Calculated properties

vacancy on the Si site near the SiO₂-on-4H-SiC(11̄00) interface, 5.6 Å inside the 4H-SiC as measured from interface 2, site with 4 bonds to C
functional: HSE06
remark: one site in one model; this method missed its lab check
vertical transition level for charge -2 to -3 above the VBM of 4H-SiC: 3.21 eV
ionic relaxation energy in charge state -3 after a vertical transition from charge state -2: 0.37 eV
vertical transition level for charge -3 to -2 above the VBM of 4H-SiC: 2.50 eV
ionic relaxation energy in charge state -2 after a vertical transition from charge state -3: 0.34 eV
ΔQ = (Σ mi ΔR_i²)^½ between charge states -2 and -3: 0.9 amu^½ Å